Simulation summary

- Si2N2O (space group Cmc21), B on Si's site next to F on O's site, charge -1, spin 1/2, about C1 symmetry, nucleus: Si with 1 O at 1.63 Å and 3 N at 1.69 to 1.75 Å, 3.26 Å from the atom with the most spin: r2SCAN on HSE06 geometries (remark: this charge is never the stable one; the isotropic part lacks core polarization) isotropic ²⁹Si hyperfine coupling a -61.0 MHz, axial ²⁹Si hyperfine coupling b (A∥ = a + 2b) -3.97 MHz
- GaAs(110) (clean surface), surface As atom (bonded to 3 Ga, and to Si of the adsorbate; 0.4 Å below the adsorbate-free surface's top heavy atom) beside reacted Si2Cl6 (split into Cl5Si2 (on As) and Cl (on Ga)), adsorbed at an areal density of 0.74/nm²: r2SCAN+rVV10 (remark: other products may be lower) shortest bond length As-Ga 2.46 Å, longest bond length As-Ga 2.55 Å, bond length As-Si (to the adsorbate) 2.32 Å
- outward B diffusion at Cu(100), B coverage 1.7 nm⁻², lowest-energy subsurface site (depth ≤ 2.15 Å) → lowest-energy adsorption site: r2SCAN+rVV10 + harmonic transition-state theory on rescaled rev-vdW-DF2 geometries and vibrations (remark: not checked against measurements; a host atom moved far off its site; metastable, as a structure with a displaced host atom lies lower) log10 of the rate constant in s⁻¹ (200 °C) 11.2, log10 of the rate constant in s⁻¹ (300 °C) 11.5, log10 of the rate constant in s⁻¹ (400 °C) 11.7
- rock salt Zn0.67Mg0.33O with S on 8.33% of the anion sites, cell and ions relaxed to zero stress, single Zn32Mg16O44S4 SQS cell: HSE06 on r2SCAN+rVV10 geometries (remark: this method missed its lab check) calculated band gap (counting any defect levels) 2.97 eV
- C (space group Fd-3m), Sr on C's site, charge +1, 3 unpaired electrons, no free-carrier scattering, 1e20 defects/cm³: r2SCAN + T-matrix and Boltzmann transport (remark: this method missed its lab check on dopants that give free carriers; leaves out scattering by the defect's spin or reorientation) lattice thermal conductivity at 300 K (with only the defect's mass change) 568 W/(m K), lattice thermal conductivity at 300 K (with only the defect's force-constant change) 501 W/(m K)
- vitreous As2Se3, one CH4 molecule: transition-state theory on rev-vdW-DF2 on r2SCAN+rVV10 geometries (remark: not checked against measurements; a learned potential made the glass; uncertain by an order of magnitude or more; a real film may be far more permeable; in some cells one of the path's saddles is unconfirmed, so the barrier may be too low, or a lower path may be missing) log10 of the permeability in mol/(m s Pa) (dilute gas, 25 °C, median over 5 cells) -30.8, log10 of the permeability in mol/(m s Pa) (dilute gas, 200 °C, median over 5 cells) -24.8, log10 of the permeability in mol/(m s Pa) (dilute gas, 400 °C, median over 5 cells) -21.7
- non-crystalline In-Zn oxide of metal composition In:Zn = 1:1, O atom (bonded to 2 In and 2 Zn; 3.63 Å from the defect) at an O vacancy (charge 0; the missing O was bonded to 3 In and 1 Zn; nearest metals Zn at 1.6 Å, In at 2.0 Å, In at 2.0 Å, In at 2.9 Å and In at 3.1 Å): HSE06 on r2SCAN geometries (remark: such values missed their lab check; a learned potential made the glass) quadrupole coupling C_Q of ¹⁷O 2.06 MHz
- non-crystalline Ga-Zn oxide of metal composition Ga:Zn = 1:5, Zn atom (neighbours O at 1.80, 1.84 and 2.06 Å; nearest metal Ga at 2.75 Å; 2.06 Å from the defect) at an O vacancy (charge +2; the missing O was bonded to 1 Ga and 3 Zn; nearest metals Ga at 2.0 Å, Zn at 2.1 Å, Zn at 2.6 Å, Zn at 2.7 Å and Ga at 3.2 Å): r2SCAN ΔSCF (remark: not checked against measurements; a learned potential made the glass; without the cell's charged background, about 0.2 eV higher per unit of positive charge) core-level Zn 2p binding-energy shift (relative to its element's mean in the defect-free film) 1.51 eV
- reaction Rh(EtCp)(cod)* → Rh(cod)* + (EtCp)* on Rh(211) precovered with 11.2 H per nm², 1.78 nm² cell, cod: 1,5-cyclooctadiene: harmonic transition-state theory on rev-vdW-DF2 (remark: this method missed its lab check on clean surfaces' barriers; an adsorbate's ring lies on the surface, and has nearly left its metal; may be too fast, as any rise to the separated fragments isn't counted) log10 of the forward rate constant in s⁻¹ (200 °C) 10.4, log10 of the forward rate constant in s⁻¹ (300 °C) 10.9, log10 of the forward rate constant in s⁻¹ (400 °C) 11.2
- α-Ga2O3 (R-3c) doped with Sn on 1.56% of the Ga sites (6.5×10²⁰ cm⁻³), regularly spaced neutral dopants, constrained to the pristine r2SCAN cell, no SO coupling: r2SCAN (remark: not checked against measurements) Fermi level above the conduction band edge 0.870 eV
- gas-phase dissociative electron attachment e⁻ + Ti(NMe2)3(O2CH) → Ti(NMe2)3⁻ + O2CH: r2SCAN-D4//ωB97X-D3(BJ) (remark: not checked against measurements; a ground state's spin is unsure) thermochemical threshold energy at 0 K 4.89 eV
- bare Au(111), ordered monolayer of the alcohol C12H26O (R-OH → RO* + ½ H2, R = dodecyl), 5.49 molecules per nm², 2 per cell: rev-vdW-DF2 (remark: this kind of calculation missed its lab check; such changes were mostly too negative; without the herringbone reconstruction) change in work function on coating -0.76 eV
- bare W(110), ordered monolayer of the carboxylic acid C11H5F17O2 (R-COOH → RCOO* + ½ H2, R = 1H,1H,2H,2H-perfluorodecyl), 2.36 molecules per nm², 1 per cell: rev-vdW-DF2 (remark: this kind of calculation missed its lab check; a carboxylate has bent over, and binds through its carbon too) monolayer thickness (from the uncoated surface's top atom to the molecules', not counting H) 10.4 Å
- polar orthorhombic (Pca21) Hf0.5Zr0.5O2 with Be on 3.12% of the cation sites and compensating vacancies on 1.56% of the O sites, (111) film at 0% biaxial strain, one quasi-random Zr16Hf15BeO63 cell, uniform polarization reversal through the tetragonal structure: PBEsol (remark: not checked against measurements; the tetragonal structure is distorted) switching barrier 41.0 meV per formula unit, energy of the reversed state relative to the start, with the dopants left in place 16.4 meV per formula unit, spontaneous polarization (half the charge switched along c) 47.3 μC/cm²
- 6-cation-layer free-standing (0001) slab of hexagonal wurtzite AlN (P63mc), 2 by 2 cell, the positive face taking up 3 Cl⁻ and the negative face the same number of H⁺ for every 33 Å²: PBEsol on r2SCAN+rVV10 geometries (remark: not checked against measurements; the bare film is only metastable) energy change from the bare film (per pair of charges put on the faces, taking up HCl, negative if favorable) -4.936 eV
- near-interface O vacancy complexed with 2 H atoms at GeO2/Ge(001), 0.4 Å deep in a-GeO2, measured from interface 1: HSE06 (remark: one site in one model; a metastable level; this method missed its lab check) transition level above valence band of Ge (+2/+1) 0.45 eV
- CH3CH2OH* dissociating into CH3CH2O* and H* on Mo (110) precovered with 1.1 methylbenzene per square nanometre, slab area 1.75 × 10⁻¹⁴ cm² per cell: rev-vdW-DF2 (remark: not checked against measurements) reaction energy (each species adsorbed separately) -1.65 eV
- Co(acac)3 adsorbed on Si-terminated CoSi2(111) precovered with 6.1 Co per nm², 1.49 nm² cell, acac: acetylacetonate: optB88-vdW//rev-vdW-DF2 (remark: the same calculation in rev-vdW-DF2 missed its lab check on clean surfaces) adsorption energy (negative if bound) -2.38 eV, change in adsorption energy from the clean surface (positive if weaker) -1.31 eV
- normal-density amorphous SiO2 generated by bond switching, reaction Si-O + H2 → Si-H + H-O of one molecule with one Si-O bond, for one 1.64 Å Si–O bond chosen for its low-energy transition state, attacked Si coordinated by 4 O, leaving O by 2 Si, Si–O–Si angle 129°: transition-state theory on r2SCAN+rVV10 (remark: not checked against measurements; the glass is a bond-switching model; no tunnelling or back reaction) log10 of the prefactor in s⁻¹ (including the zero-point term, 25 °C) 11.2, log10 of the rate constant in s⁻¹ (once the molecule is beside the bond, 400 °C) -4.7, log10 of the rate per bond in s⁻¹ (in equilibrium with the gas at 1 bar, 400 °C) -8.8, log10 of the prefactor in s⁻¹ (including the zero-point term, 400 °C) 11.1, log10 of the rate constant in s⁻¹ (once the molecule is beside the bond, 900 °C) 1.9, log10 of the rate per bond in s⁻¹ (in equilibrium with the gas at 1 bar, 900 °C) -2.2
- amorphous multicomponent oxide with In, Ga and Zn cations in a mole ratio of 3:1:1, O atom (bonded to 3 In; 1.60 Å from the defect) at interstitial H (charge -1; as a hydroxyl; nearest metals Zn at 2.3 Å, In at 2.4 Å, In at 2.5 Å, In at 3.0 Å and In at 3.2 Å): r2SCAN (remark: not checked against measurements; a learned potential made the glass; it may ionize in a larger cell; metals trap two of the electrons, and in HSE06 such forms are almost never as stable as charge +1; without the cell's charged background, about 0.2 eV higher per unit of positive charge; with the core hole its sign may differ) initial-state O 1s binding-energy shift (relative to its element's mean in the defect-free film) -0.16 eV, initial-state O 1s binding-energy shift (relative to the same atom without the defect) 0.01 eV
- amorphous multicomponent oxide with In, Ga and Zn cations in a mole ratio of 1:3:2, O atom (bonded to 1 In, 2 Ga and 1 Zn; 2.91 Å from the defect) at an O vacancy (charge +2; the missing O was bonded to 3 Ga and 1 Zn; nearest metals Ga at 2.1 Å, Ga at 2.3 Å, Ga at 2.3 Å, Zn at 2.4 Å and Ga at 3.0 Å): r2SCAN (remark: such values missed their lab check; a learned potential made the glass) quadrupole coupling C_Q of ¹⁷O -2.16 MHz, field-gradient asymmetry η 0.68
- V_O near the a-La2O3/a-HfO2 interface, a-La2O3, 4.5 Å from interface 2, 4-La-bonded site, EF at a-La2O3 VBM, chemical potential from the O2 molecule: HISS (remark: one site in one model; not checked against measurements) formation energy (charge +1) 2.26 eV, formation energy (charge 0) 6.78 eV
- clean rutile SnO2(110), ordered monolayer of the phosphonic acid C8H19O3P (R-PO(OH)2 → RPO3H* + H*, R = octyl, H* on a surface anion), surface density 2.33 molecules per nm², 1 in each cell: BEEF-vdW on rev-vdW-DF2 geometries (remark: this kind of calculation missed its lab check; sensitive to the slab's thickness; such changes were mostly too negative; protons moved, so the layer isn't quite the equation's product) change in work function on coating (the step in the vacuum level, with no band bending) -1.16 eV
- non-crystalline In-Ga oxide of metal composition In:Ga = 2:1, O atom (bonded to 2 In and 1 Ga; 3.56 Å from the defect) at an O vacancy holding one H (charge +1; as H on metal; the missing O was bonded to 3 In and 1 Ga; nearest metals In at 2.2 Å, In at 2.2 Å, In at 2.2 Å, Ga at 2.3 Å and Ga at 4.0 Å): r2SCAN (remark: not checked against measurements; a learned potential made the glass; without the cell's charged background, about 0.2 eV higher per unit of positive charge; with the core hole its sign may differ) initial-state O 1s binding-energy shift (relative to its element's mean in the defect-free film) 0.40 eV, initial-state O 1s binding-energy shift (relative to the same atom without the defect) 0.18 eV
- one O atom on free-standing graphene with a single C vacancy whose 3 rim atoms are replaced by N, at its landing spot on the sheet: RPBE-D3(0) on r2SCAN+rVV10 geometries net spin moment 1 μB
- reaction Ir(EtCp)(chd)* → Ir(chd)* + (EtCp)* on Ir(211) precovered with 5.5 H per nm², 1.82 nm² cell, chd: 1,3-cyclohexadiene: harmonic transition-state theory on optB88-vdW//rev-vdW-DF2 (remark: the same calculation in rev-vdW-DF2 missed its lab check on clean surfaces' barriers; an adsorbate's ring lies on the surface, and has nearly left its metal; may be too fast, as any rise to the separated fragments isn't counted) log10 of the forward rate constant in s⁻¹ (200 °C) 11.6, log10 of the forward rate constant in s⁻¹ (300 °C) 11.9, log10 of the forward rate constant in s⁻¹ (400 °C) 12.1
- dimerized Si(100) (2×1) with a monolayer of F, one on each dimer atom, C atom (in C5H2F6O2; bonded to O and 2 C, and to Si of the surface) of reacted hexafluoroacetylacetone (enol) (inserted into a surface Si-Si bond), adsorbed at an areal density of 0.85/nm²: r2SCAN on r2SCAN+rVV10 geometries (remark: other products may be lower) Bader charge of C (ground state) -0.01 e, Bader charge of C (with the core hole, counting its charge) -0.71 e, adsorbate's gain of Bader electrons with the core hole (which overstates the charge transfer) 0.32
- H-terminated Ge(110), reaction H* + H* → H2(g) (recombinative desorption) at two top atoms that face each other across a trough (Ge-H and Ge-H), slab model with a 1.36 nm² lateral cell: r2SCAN+rVV10 (remark: not checked against measurements) reaction energy (to the separated products) 1.65 eV, reaction energy (to the adsorbed products, before desorption) 1.63 eV, desorption energy of the gaseous product 0.02 eV
- H loss from Ta(CH3)3Cl2* to give Ta(CH2)(CH3)2Cl2* and H* on the Si-terminated (10-12) facet of TaSi2 already carrying 7.9 Cl adatoms per nm², slab area 1.53 × 10⁻¹⁴ cm² per cell: r2SCAN+rVV10//rev-vdW-DF2 (remark: the same calculation in rev-vdW-DF2 missed its lab check on clean surfaces' barriers; the surface itself rearranges; counts from the reactant's rearranged layer; the top may be too high, as its layer is in a higher form than the reactant's; may include a further rebuilding of the surface) energy of the transition state relative to the gas-phase reactant 1.99 eV
- intermetallic Cu3Sn (010) surface (space group Pmmn, #59), D0_a (b < c < a) slab, thickness 17.1 Å, 1×1 cell, relaxed, interlayer spacing at the cut 2.14 Å, outer layers of Cu and Sn on both faces, Cu site 2.39 Å below the outermost atom: r2SCAN outward displacement from the bulk site 0.02 Å, lateral displacement from the bulk site 0.09 Å, Bader charge -0.08 e, shortest Cu-Cu distance 2.559 Å
- bare Al(111), band of the bend of CH bonded to two C and Ru (the 6th highest in wavenumber of 6 such; 3 modes per cell) at the reacting site after the step RuCp2 → Ru(C5H5)* + C5H5*, 1.1 nm² cell: r2SCAN+rVV10 (remark: not checked against measurements; the product may have lower forms) infrared intensity (per cell, field normal to the surface) 55 km/mol
- amorphous In-Ga-Zn oxide (In:Ga:Zn = 1:2:1), O atom (bonded to 3 Ga; 3.79 Å from the defect) at interstitial H (charge -1; as a hydroxyl; nearest metals Zn at 2.3 Å, Zn at 2.4 Å, Ga at 2.6 Å, Zn at 2.8 Å and Ga at 3.1 Å): r2SCAN (remark: such values missed their lab check; a learned potential made the glass; metals trap two of the electrons, and in HSE06 such forms are almost never as stable as charge +1) quadrupole coupling C_Q of ¹⁷O 4.41 MHz, field-gradient asymmetry η 0.14